We ran r2SCAN with HSE06 band edges on a substitutional Cl impurity at the O site (ClO) in Ba2InO3F (P4/nmm) (site 2c at 0.25 0.25 0.92, in the growth that favours it most) and found that its formation energy at the VBM for charge state +1 is -0.91 eV.
We ran r²SCAN on SrNiN (P42/mmc) and found that its shear modulus μ is 48.9 GPa, its elastic modulus (E) is 126 GPa, its Poisson's ratio σ is 0.29, its mass per unit volume is 5.34 g/cc, its B is 100 GPa and its A_U is 1.1.
When the N-Sr pair (NO–SrLa) in rhombohedral perovskite LaAlO3 is calculated with r²SCAN (remark: N_O–Sr_La(+5) may not be converged), the trap level E_t − E_v (+5/+3) is -0.47 eV.
We ran r2SCAN with spin–orbit coupling on n-type carriers in Zr3AlC2 MAX phase (remark: The undoped crystal's own electrons and holes change the coefficient by 10 μV/K or more up to 10²¹ per cm³ at 300 K, up to 10²¹ at 600 K and up to 10²¹ at 900 K, and the second set's often at heavier doping and lower temperature too. Those values, of which some even have their sign reversed, hang on the overlap, and on giving electrons and holes the same relaxation time. r2SCAN can close a real gap. HSE06 gives these bands no gap) and found that its Seebeck coefficient at 300 K and a carrier concentration of 1e+21 cm⁻³ is 7 uV/K.
When silica(101) (I-42d) on top of calcium metaantimonate (11-20) (P-31m) is calculated with r2SCAN+rVV10, the ideal work of separation (W_sep) is 2.04 J m⁻² and the interfacial dipole shift is -0.09 eV.
When a neutral missing Ca atom (VCa) in SrCa2LaPt (P4/mmm) (Ca-rich) is calculated with r²SCAN, the energy of formation with atoms fixed at their unrelaxed positions is 2.24 eV.
When bulk Janus 2H-MoSeS is calculated with HSE06 with spin–orbit coupling, the Seebeck coefficient S_a of the undoped material at 600 K is -132 uV/K and the undoped c-axis Seebeck coefficient at 900 K is -164 uV/K.
We ran HSE06 with spin–orbit coupling on holes in CaSn4Se5 (Immm) and found that its maximum S²σ/τ at 900 K for abs(S) ≥ 100 μV/K is 33 ×10¹⁰ W/(m K² s).
We ran r2SCAN+rVV10 with HSE06 band edges on niobium pentoxide (100) (C2/c) on Sb2TeSe2(0001) (R3m) (remark: this method missed its lab check) and found that its CBM of Nb2O5 relative to Sb2TeSe2 is 0.22 eV.
We ran r2SCAN with HSE06 band edges on a missing O atom (VO) in AgMnO4 (P21/c) (site 4e at 0.2 0.65 0.09) and found that its trap level E_t − E_v (+1/0) is 1.03 eV and its trap depth E_c − E_t (+1/0) is 0.40 eV.
We ran r²SCAN on Mg14FeZn (Amm2) and found that its avg. Bader charge (Fe) is -3.48 e and its avg. Bader charge (Zn) is -2.57 e.
We ran r²SCAN on the 193Ir Mössbauer spectrum of Hf6IrGa2 (P-62m) and found that its Mössbauer quadrupole splitting of iridium is 7.78 mm/s, its iridium electric field gradient (V_zz) is 50.4 ×10²¹ V/m² and its electric field gradient asymmetry η at the iridium nucleus is 0.00.
We ran r2SCAN with spin–orbit coupling on Rb2CaVF6 (Fm-3m) and found that its magnetocrystalline anisotropy energy per unit volume is -0.0098 MJ/m³ and its MAE is -0.0098 meV per magnetic atom.
When FeCoGaGe (F-43m) is calculated with r2SCAN with spin–orbit coupling, the magnetocrystalline anisotropy energy per unit volume is 1.37 MJ/m³ and the MAE is 0.41 meV per magnetic atom.
When Mn3Co (P4/mmm) is calculated with r2SCAN with spin–orbit coupling, the orbital moment per Co atom (M ∥ c) is 0.050 μB and the Co orbital magnetic moment (spin quantization axis along a) is 0.050 μB.
When the 193Ir Mössbauer spectrum of MgTiIr4Zn2 (P4/mmm) is calculated with r²SCAN, the Mössbauer quadrupole splitting of iridium is -0.38 mm/s, the iridium electric field gradient (V_zz) is -2.44 ×10²¹ V/m² and the electric field gradient asymmetry η at the iridium nucleus is 0.32.
We ran r2SCAN+rVV10 with HSE06 band edges on the antimony(0001)/bismuth oxychloride (001) interface and found that its Schottky barrier height for electrons is 0.14 eV.
When ordered Hg0.25Zn0.75O (Pmn21) is calculated with GW (G₀W₀@HSE06), the theoretical smallest direct gap is 2.09 eV, the theoretical SOC-corrected band gap is 2.07 eV and the theoretical lowest direct bandgap including spin-orbit interaction is 2.07 eV.
When the 197Au Mössbauer spectrum of CuAuAl2Se4 (I-42m) is calculated with r²SCAN, the Mössbauer quadrupole splitting of gold is -0.58 mm/s, the gold electric field gradient (V_zz) is -5.51 ×10²¹ V/m² and the electric field gradient asymmetry η at the gold nucleus is 0.00.
We ran r²SCAN on Y6MnGa2 (P-62m) and found that its A_U is 0.71.
When CoMn2Ti2S8 (C2/m) is calculated with r2SCAN with spin–orbit coupling, the magnetocrystalline anisotropy energy per unit volume is 0.0082 MJ/m³, the MAE is 0.0039 meV per magnetic atom, the anisotropy field is 0.045 T, the magnetic hardness parameter κ is 0.22 and the theoretical maximum energy product is 15 kJ/m³.
When Ba on Bi's site in BaBi2B4O10 (P21/c) (site 4e at 0.27 0.65 0.63, in the growth that favours it most) is calculated with r2SCAN with HSE06 band edges (remark: further charges may be stable), the formation energy at the VBM for charge state 0 is 1.39 eV and the formation energy at the VBM for charge state -1 is 2.60 eV.
We ran r2SCAN with spin–orbit coupling on Mn2Pd4Pt3 (C2/m) and found that its orbital magnetic moment of manganese with spins along [0.21 0 1] is 0.019 μB and its m_orb(Mn) for M ∥ b is 0.029 μB.
We ran r2SCAN+rVV10 with HSE06 band edges on a Nb2Se3(10-1) (P21/m) contact to bismuth silicon oxide (100) (I23) (remark: this method failed a lab check: a barrier's change between two metals on one substrate) and found that its Schottky barrier height for electrons is 0.59 eV.